First-principles data

Ho2S3 (diholmium trisulfide) (P2_1/m, #11) was studied in r²SCAN, where its bulk modulus equals 74 GPa. Zn2TeSe (P-4m2) was studied in r2SCAN+rVV10, where its electron density of states mass equals 0.13 m_e, its effective density of conduction states at 300 K equals 1.2e+18 per cm³, its distance to the next conduction band equals 1.46 eV, its hole mass equals 0.48 m_e, its hole density of states mass equals 1.2 m_e and its effective density of valence states at 300 K equals 3.1e+19 per cm³.